formula; space group; method; result
Y₃GaN; Pm3̄m, No. 221; optB86b-vdW; DOS near EF (about ±0.4 eV) 0.377 states/eV per atom
K₃H₂F; P3̄m1, No. 164; DFT (PBEsol); compression modulus 20 GPa